With AM05, we obtain for a palladium atom occupying a copper lattice site in Co-Ni-Cu compound Co4NiCu in P-6 (1 out of 6) (remark: doubtful) a cell spin magnetic moment of 42.95 μ_B.